[DFT-HSE06] GaN, As(N)–Mg(Ga) pair, charge 0, spin 1/2, about C3v symmetry, nucleus: Ga with 3 N at 1.92 to 1.94 Å and 1 As at 2.29 Å, 2.29 Å from the atom with the most spin, mean of 3 alike: ⁶⁹Ga quadrupole coupling constant = 13.4 MHz, EFG asymmetry parameter η = 0.81, atomic spin population (Voronoi partitioning) = 0.015 electrons, l = 0 projected spin population in the atom's PAW sphere = -0.002 electrons, p contribution to the site's PAW-sphere spin magnetisation = 0.003 electrons, integrated d spin density inside the atomic PAW sphere = 0.005 electrons
[r²SCAN on HSE06 geometries] β-Ga₂O₃, S(O), charge +1, spin 1/2, on the O site with 3 Ga at a mean 1.91 Å, about C1 symmetry, nucleus: Ga with 3 O at 1.80 to 1.83 Å and 1 S at 2.22 Å, 2.22 Å from the atom with the most spin (remark: this charge is never the stable one): ⁶⁹Ga quadrupole coupling constant = 28.1 MHz, atomic spin population (Voronoi partitioning) = -0.002 electrons